Computed values

Calculations on a neutral In vacancy defect in indium aluminum nitride (InAl3N4) (space group P3m1, #156) (simulation box of 32 atoms) with PBE0 (remark: doubtful) yield a net spin magnetisation per cell of 0.500 μ_B and a largest atomic spin magnetic moment of 0.270 μ_B. Calculations on Mo-site Fe in 2H-MoTe2 (1 of 8 replaced) with r²SCAN+rVV10 yield a net spin magnetisation per cell of 2 μ_B and a largest atomic spin magnetic moment of 2.742 μ_B. Calculations on In-site Ti in α-CuInSe2 (1 of 8 replaced) with DFT (PBEsol) yield a net spin magnetisation per cell of 0.926 μ_B and a largest atomic spin magnetic moment of 0.603 μ_B. Calculations on a neutral Be vacancy in KBe2BO3F2 (space group R32) (36-atom cell) with r2SCAN meta-GGA yield a net spin magnetisation per cell of 2 μ_B and a largest atomic spin magnetic moment of 0.417 μ_B. Calculations on a neutral N vacancy defect (site 4 of 8) in GeSi5N8 (space group Pm, #6) (simulation box of 28 atoms) with DFT (PBEsol) (remark: doubtful) yield a net spin magnetisation per cell of 0.458 μ_B and a largest atomic spin magnetic moment of 0.031 μ_B. Calculations on O-site N (site 2 of 3) in tantalum oxide (Ta2O5) (space group Pmmn, #59) (N doping level: 10%) with DFT (PBEsol) yield a net spin magnetisation per cell of 1 μ_B and a largest atomic spin magnetic moment of 0.601 μ_B. With PBE+D3(BJ), we obtain for Te-site I in BaCd2CTe (space group P3m1, #156) (1 of 6 replaced) (remark: doubtful) a net spin magnetisation per cell of 0.468 μ_B and a largest atomic spin magnetic moment of 0.019 μ_B. Calculations on Si-site In in beta-Si3N4 (1 of 12 replaced) with r2SCAN meta-GGA (remark: doubtful: the moment doesn't fit the electron count, so bands are partly filled on this k-mesh) yield a net spin magnetisation per cell of 0.722 μ_B and a largest atomic spin magnetic moment of 0.166 μ_B.